Computed values

With rev-vdW-DF2, we obtain for a bilayer of ZrSSe (S-Zr-Se from the bottom) on ZrSSe (Se-Zr-S from the bottom) in AcB CaB stacking (sites lettered from the bottom, anions in capitals) (remark: not checked against measurements; sensitive to the choice of valence shells) an interlayer spacing between the facing atomic planes of 2.989 Å.
With hybrid DFT (HSE06), we obtain for an O vacancy in a stack of monoclinic HfO2(010) sandwiched between Mo(110) electrodes (in monoclinic HfO2, 4.1 Å from the outermost electrode layer at interface 2, site with 4 Hf nearest neighbours, areal density 9.4×10¹³ cm⁻²) (remark: one site in one model; only metastable here; not checked against measurements) a formation energy at the electrode's Fermi level (against O2 molecules) of 6.22 eV, a scavenging energy to move this site's O into the electrode (negative if favourable) (between the electrode's inner atoms) of 5.74 eV and an energy to move this site's O to the nearer interface (negative if favourable) of 1.50 eV.
Calculations on Mn_Si in Pd2Si in P-62m (most favorable crystallographically distinct site, rich conditions limited only by the pure elements or spontaneous vacancies, no other intermetallics or compounds included) with PBEsol on r2SCAN geometries (remark: not checked against measurements) yield a solution energy (Pd-rich, Mn from bulk Mn) of -0.21 eV and a solution energy (Si-rich, Mn from bulk Mn) of 2.09 eV.
Calculations on Ru adatom on clean anatase-TiO2(101), single-adatom limit with transition-state theory on rev-vdW-DF2 (remark: the same calculation in r2SCAN+rVV10 missed its lab check on barriers; the search for paths was incomplete; a saddle lies slightly off the traced path; it lies within the top layers, so is no ordinary adatom; assumes that the spin changes freely along the path; the prefactor is assumed, and may be tenfold off) yield a rate per path of hopping in the easiest direction (25 °C) of 6.9e-12 s⁻¹, a rate per path of hopping in the easiest direction (100 °C) of 5.7e-07 s⁻¹, a rate per path of hopping in the easiest direction (250 °C) of 0.24 s⁻¹ and a rate per path of hopping in the easiest direction (400 °C) of 350 s⁻¹.
Calculations on the reaction Si2H5* + H* → SiH2* + SiH4(g) (elimination from an adsorbed fragment; the group's SiH3 leaves with the other site's H, and its Si atom bonds to that site) at neighbouring atoms of two dimers in one row (Ge-Si2H5 and Ge-H) on Ge(001)-(2×1):H surface, apart from the reacting sites (2.56 nm² supercell) with rev-vdW-DF2//r2SCAN+rVV10 (remark: not checked against measurements) yield a reaction energy (to the separated products) of 0.88 eV, a reaction energy (to the adsorbed products, before desorption) of 0.70 eV and a desorption energy of the gaseous product of 0.17 eV.
With PBE0-D3(BJ)/SMD//B3LYP-D4, we obtain for the F⁻/NH4⁺-driven aqueous cleavage of the Si-O bond in the SiO_xN_y model cluster Si(NH2)3-OSiH3 (associative reaction path, 1 M etchant as a preformed complex, 3 added explicit waters) (remark: this method missed its lab check) a Gibbs energy of the reactant complex relative to the separated reactants (25 °C) of 22.7 kJ/mol, a Gibbs energy of the first transition state relative to the separated reactants (Si-O forms and H transfer, 25 °C) of 54.8 kJ/mol, a Gibbs energy of the first intermediate relative to the separated reactants (adduct, 25 °C) of -3.6 kJ/mol, a Gibbs energy of the second transition state relative to the separated reactants (H transfer, 25 °C) of 5.3 kJ/mol, a Gibbs energy of the second intermediate relative to the separated reactants (adduct, 25 °C) of -22.6 kJ/mol and a Gibbs energy of the third transition state relative to the separated reactants (Si-F forms, 25 °C) of 28.2 kJ/mol.
Calculations on Zn segregated to the coincidence interface between Cu(001) and TiN(001) (one solute atom per 0.83 nm², with TiN strained 1.5% and 1.5% to fit a 13:9 surface-cell match at 33.7° rotation) with RPBE (remark: the same calculation in r2SCAN missed its lab check; an idealized interface, with no sites tried inside the TiN) yield a Rice-Wang change in the work of separation per solute atom (negative if embrittling) (solute on the Cu fracture surface) of -0.24 eV.
With r2SCAN+rVV10//rev-vdW-DF2, we obtain for the reaction Al(CH3)F* → Al(CH3)* + F* on Rh(100) (remark: this method puts whole depositions too far uphill) a reaction energy (each species adsorbed separately) of 0.83 eV.
Calculations on H2 adsorbed on Ru(10-15) precovered with 3.0 tmm per nm² (1.35 nm² cell, tmm: trimethylenemethane) with r2SCAN+rVV10//rev-vdW-DF2 (remark: the same calculation in rev-vdW-DF2 missed its lab check on clean surfaces; the search may have missed a lower arrangement of the layer) yield an adsorption energy (negative if bound) of -0.44 eV.
With r2SCAN+rVV10, we obtain for polar orthorhombic (Pca21) Hf0.5Zr0.5O2 with La on 6.25% of the cation sites and H on 3.12% of the anion sites (stress-free, one quasi-random Hf15Zr15La2O62H2 cell, uniform polarization reversal with the polar and spacer layers swapping roles) (remark: the band's highest image may be no saddle; another path to the same state is lower) a volume per cation site (at the transition state) of 36.35 Å³ and a calculated band gap (at the transition state) of 4.75 eV.
Calculations on interstitial C in monoclinic ZrO2 in P21/c (net spin 1 μB at charge +3 and 0 μB at charge +2, in a metastable form at charge +3) with HISS + one-dimensional multiphonon theory with HSE06 coupling (remark: one charge is never the lowest (negative U); the host also self-traps holes; the repulsion is overstated; such values missed their lab check badly, and real capture can be far faster) yield a direct multiphonon capture cross-section at 300 K (hole capture at charge +2) of 6.1e-19 cm².
Calculations on the reaction Ni(PF3)* → Ni(PF3)(g) at the added Ni atom (originally bonded to 3 Ni) on Ni(111) with an adatom (1.30 nm² cell) with rev-vdW-DF2//r2SCAN+rVV10 (remark: not checked against measurements; a state may be metastable) yield a desorption energy of the etch product of 3.01 eV.
With r2SCAN on HSE06 geometries, we obtain for the B_Al-Hf_Al associate in w-AlN (charge 0, spin 1/2, about C1 symmetry, nucleus: B with 4 N at 1.58 to 1.71 Å, part of the defect, 3.16 Å from the atom with the most spin) (remark: in a test radical the isotropic part was over 25% off the all-electron value) an isotropic ¹¹B hyperfine coupling a of 61.9 MHz and an axial ¹¹B hyperfine coupling b (A∥ = a + 2b) of 3.03 MHz.
With DFT (r2SCAN), we obtain for Ti_Sc in ScAl in Pm-3m (Δμi ≤ 0 and vacancy E_f ≥ 0 as the only bounds on the rich limits, no limits from other compounds) (remark: not checked against measurements) a solution energy (Sc-rich, Ti from bulk Ti) of 0.59 eV and a solution energy (Al-rich, Ti from bulk Ti) of -0.40 eV.
With a mean-field microkinetic model on rev-vdW-DF2 (worse than guessing on published processes), we obtain for thermal atomic layer deposition of CoSi2 on Co/Si-terminated CoSi2(110), first dose [Co(iPr-amd)2], second dose SiH4 (doses: 10 Pa for 2 s then 100 Pa for 10 s, with 5 s purges, iPr-amd: N,N'-diisopropylacetamidinate) (remark: this model missed its lab check; the precursor already loosens a ligand as it lands; the model has no sink for the precursor's carbon, so any that stays limits growth; no growth of CoSi2, with solid Si3N4 favoured; that may be false, as this functional puts deposition too far uphill) a net Co growth per cycle (300 °C) of 0.00 atoms/nm² and a net Si growth per cycle (300 °C) of 0.00 atoms/nm².
With rev-vdW-DF2, we obtain for the band of the Si-O stretch of OH bonded to Si (mixed with the bend of OH bonded to Si; motion of the slab's own bonds; 8 modes per cell) at the reacting site before the step O-H* + SiMe3Cl → O-SiMe2Cl* + CH4 on α-cristobalite SiO2(101) with 4.9 single silanols per nm² (1.6 nm² cell) (remark: not checked against measurements) an infrared intensity (per cell, field normal to the surface) of 530 km/mol.
Calculations on a single C atom on free-standing monolayer 1H-WS2 with two S vacancies, one per face, as close together as possible with r2SCAN+rVV10 (remark: r2SCAN+rVV10 missed the one such barrier measured; bonds of the sheet break open; only between two bound sites, not for getting free; leaving the opening costs more) yield a barrier to pass through the sheet from where it lands of 0.51 eV.
With G0W0@ωB97X-D3(BJ)//ωB97X-D3(BJ), we obtain for gaseous Ru(OMe) (name: methoxoruthenium) (remark: not checked against measurements) a binding energy of occupied level 1 (counted from the highest, with levels of like energy grouped) of 7.1 eV, a binding energy of occupied level 2 (counted from the highest, with levels of like energy grouped) of 7.4 eV, a binding energy of occupied level 3 (counted from the highest, with levels of like energy grouped) of 7.5 eV, a binding energy of occupied level 4 (counted from the highest, with levels of like energy grouped) of 8.1 eV, a binding energy of occupied level 5 (counted from the highest, with levels of like energy grouped) of 8.4 eV and a binding energy of occupied level 6 (counted from the highest, with levels of like energy grouped) of 9.0 eV.
With r2SCAN+rVV10, we obtain for initially bare hexagonal La2O3(0001), after replacing 1.7 O per nm² by 2 Cl each (1.20 nm² cell) (remark: from a provisional projection) a mean ICOHP of the intact back bonds to O before the modification (surface La bonded to 1 Cl of the added atoms) of -3.08 eV and a mean ICOHP of the intact back bonds to O after the modification (surface La bonded to 1 Cl of the added atoms) of -3.41 eV.
With r2SCAN with half a core hole, we obtain for an O atom (neighbours Ga at 1.93 Å (which has 4 O), In at 2.11 Å (5 O), In at 2.28 Å (6 O), In at 2.44 Å (6 O)) in amorphous In-Ga oxide (In:Ga = 2:1) (defect-free, quenched sample 6, 1 eV broadening, energy scale calibrated to ZnO's measured peak) (remark: not checked against measurements; a learned potential made the glass) a peak cross-section of the O K-edge absorption (1st of 2 peaks) of 1.40 Mb and a peak cross-section of the O K-edge absorption (2nd of 2 peaks) of 0.74 Mb.
Calculations on an O atom (neighbours Ga at 1.81 Å (which has 4 O), In at 2.07 Å (6 O), In at 2.14 Å (6 O)) in In-Ga-Zn oxide (amorphous, 3:1:2 metal atomic ratio) (quenched structure 6, no defects, broadening of 1 eV, energy axis shifted so the ZnO peak matches experiment) with LAK with a full core hole on r2SCAN geometries (remark: not checked against measurements; a learned potential made the glass) yield a peak cross-section of the O K-edge absorption (1st of 3 peaks) of 0.81 Mb, a peak cross-section of the O K-edge absorption (2nd of 3 peaks) of 0.97 Mb and a peak cross-section of the O K-edge absorption (3rd of 3 peaks) of 0.73 Mb.
With ωB97M-V/SMD//B3LYP-D4, we obtain for the aqueous cleavage of the Si-Si bond of SiH(OSiH3)(SiH3)-SiH3 (a cluster model of silicon's native oxide) by OH⁻ with N(CH3)4⁺ (3 further explicit waters, etchant at 1 mol/L, its parts already together, associative path) (remark: this method missed its lab check; rough, as its top isn't a saddle) a Gibbs energy barrier at 25 °C (largest rise from the reactants or any minimum reached first) of 24.4 kJ/mol and a log10 of the Eyring rate per bond in s⁻¹ (25 °C, 1 mol/L of preassociated etchant) of 8.5.
With PBEsol on r2SCAN geometries, we obtain for Pd impurity in HfC in Fm-3m (Δμi ≤ 0 and vacancy E_f ≥ 0 as the only bounds on the rich limits, no limits from other compounds) (remark: not checked against measurements) an equilibrium activation energy of diffusion as an interstitial, from its most stable site (Hf-rich) of 6.33 eV and an equilibrium activation energy of diffusion as an interstitial, from its most stable site (C-rich) of 5.74 eV.
With HSE06 on r2SCAN geometries, we obtain for a Zn atom (bonded to 5 O at 1.96 to 2.47 Å) in In-Ga-Zn oxide (amorphous, 2:3:1 metal atomic ratio) (defect-free quenched configuration #8) (remark: such values missed their lab check; a learned potential made the glass) a quadrupole coupling C_Q of ⁶⁷Zn of -6.2 MHz.
Calculations on an In atom (bonded to 5 O; 2.84 Å from the defect) at an O vacancy holding one H (charge +1; as H on metal; the missing O was bonded to 1 In and 3 Zn; nearest metals Zn at 1.7 Å, Zn at 2.0 Å, Zn at 2.3 Å, In at 2.8 Å and In at 3.1 Å) in amorphous InZnO_x (In/Zn = 1/2) with DFT (r2SCAN) (remark: not checked against measurements; a learned potential made the glass; includes a lasting rearrangement of the glass; without the cell's charged background, about 0.2 eV higher per unit of positive charge; with the core hole its sign may differ) yield an initial-state In 1s binding-energy shift (relative to its element's mean in the defect-free film) of 0.18 eV and an initial-state In 1s binding-energy shift (relative to the same atom without the defect) of -0.08 eV.
Calculations on In_Al near the a-Al2O3/a-InGa3Zn2O8 interface (1.4 Å into the amorphous Al2O3 from interface 1, at a site bonded to 4 O, Fermi level at the VBM of amorphous InGa3Zn2O8, against tetragonal In and fcc Al) with HISS (remark: one site in one model; a hybrid's energy for a metal is a doubtful reference; not checked against measurements) yield a formation energy (charge 0) of 3.87 eV.
Calculations on an F atom (bonded to Si, and to Hf of the surface; one of 2 alike) of intact adsorbed SiF4 on HfO2(001) (monoclinic, fluorinated, bridging F: 7.6 nm⁻²) (surface concentration Γ = 0.95 nm⁻²) with r2SCAN ΔSCF on r2SCAN+rVV10 geometries (remark: its lab check passed, but had no case like this; one of several forms of this termination; the surface is metastable, as it has a lower form; at best metastable, as a reacted form is lower) yield a core-level F 1s binding energy (from the vacuum level of the adsorbate-free surface, calibrated to one measured line) of 691.46 eV.
Calculations on the aqueous cleavage of the Si-Si bond of Si(SiH3)2(OH)-SiH3 (a cluster model of silicon) by OH⁻ (6 further explicit waters, etchant at 1 mol/L, associative path) with ωB97M-V/SMD//B3LYP-D4 (remark: this method missed its lab check) yield a Gibbs energy of the product complex relative to the separated reactants (25 °C) of -96.7 kJ/mol.
With rev-vdW-DF2, we obtain for CH2C(C)CC(a) → CHC(C)CC(a) + H(a) on RuAl(110)-Al/Ru (remark: not checked against measurements) a reaction energy (each species adsorbed separately) of 0.63 eV.
With one-shot HSE06 on r2SCAN+rVV10 orbitals and geometries, we obtain for a freestanding (110)-oriented film of rocksalt GaN (Fm-3m, 10 cation layers thick) ((2×2) surface cell of 50 Å², 5 H2O adsorbed per side) (remark: not checked against measurements; sensitive to the arrangement of H; the k-mesh can miss a band edge) an electron affinity (from the bulk band edge, mean of both faces) of 2.16 eV.
Calculations on dissociative electron attachment to gas-phase MoCl5(NiPr2) yielding Cl⁻ and MoCl4(NiPr2) with B2GP-PLYP-D3(BJ)//ωB97X-D3(BJ) (remark: not checked against measurements; spin-contaminated) yield a thermochemical threshold energy at 0 K of -2.56 eV.
With r2SCAN+rVV10, we obtain for wurtzite-type AlN containing Hf at 6.25% of cation sites and charge-balancing cation vacancies at 2.08% of cation sites (biaxially strained (-1%) (0001) film, single Al44Hf3N48 SQS, coherent polarization reversal through the layered hexagonal phase) (remark: not checked against measurements) a switching barrier of 423.9 meV per formula unit, an energy of the reversed state relative to the start, with the dopants left in place of 2.9 meV per formula unit and a spontaneous polarization (half the charge switched along c) of 133.2 μC/cm².